Simulation summary

At the r2SCAN meta-GGA level, ScB<sub>3</sub>C<sub>3</sub> [P-62m, #189] shows a volume of 10.3 A^3/atom.